First-principles data

revPBE run on indium(II) telluride-II(001) slab, 12.6 Å thick finished: work function = 4.3 eV
SevenNet-l3i5 (machine-learned potential) run on monoclinic MgHgZn4O6 (No. 8) finished: volume = 13 Å³/atom
vdW-DF-cx run on Ti2GeO6 (C222) finished: formation energy = -2.7 eV/atom
DFT-LDA run on monoclinic InAlO3 (No. 8) (remark: doubtful: it includes the strain energy of another functional's geometry) finished: formation energy = -2.5 eV/atom
DFT (PBE) run on monoclinic Hf5TiC6(100) slab (No. 12), 4.8 Å thick finished: work function = 3.1 eV
PET-OMAD-S+D3(BJ) (machine-learned potential) run on Sn5S3Se7 (Cm), sheet, 1 layer finished: formation energy = -0.3 eV/atom
HSE06@PBE run on tetragonal BeZnSe2(110) slab (No. 122), 3.9 Å thick finished: electron affinity = 2.8 eV
DFT (PBE) run on rhombohedral MgZn4S4Se (No. 160) finished: volume = 21 Å³/atom
DFT (PBE) run on orthorhombic TiMo2Si6(001) slab (No. 21), 19.4 Å thick finished: density of states within about 0.2 eV of the Fermi level = 0.438 states/eV per atom
DFT-LDA run on rock-salt ScN (Fm-3m), (110) surface, 9.5 Å film (remark: doubtful: it includes the strain energy of another functional's geometry) finished: surface energy = 3.2 J/m2
HSE06 hybrid DFT run on In3GaSe3S (P3m1), Si substituting for Ga, 1 in 4 (remark: doubtful) finished: calculated widest gap near the Fermi level = 0.786 eV, net spin moment of the cell = 0.500 μB, largest spin moment on one atom = 0.035 μB
vdW-DF-cx run on ZnSiN2 (R3m), (11-20) surface, 4.6 Å film (remark: doubtful: it includes the strain energy of another functional's geometry) finished: surface energy = 1.8 J/m2
DFT (PBEsol) run on CsCl-type caesium bromide (No. 221), neutral bromine interstitial, 32-atom host supercell finished: net spin moment of the cell = 1 μB, largest spin moment on one atom = 0.303 μB
DFT (PBE) run on triclinic ordered Si2.25Ge0.75N4 (No. 1) (remark: doubtful: it includes the strain energy of another functional's geometry) finished: energy of mixing from Ge3N4 and Si3N4 in the P31c structure = 5.469 meV/atom
DFT (PBEsol) run on tetragonal RuCoSi2 (No. 123), arsenic incorporated on the silicon sublattice, substituted fraction x = 1/16 finished: density of states within about 0.4 eV of the Fermi level = 0.465 states/eV per atom
DFT (PBE) run on ZrTi2 (P6/mmm), (10-10) surface, 8.1 Å film finished: density of states within about 0.2 eV of the Fermi level = 1.704 states/eV per atom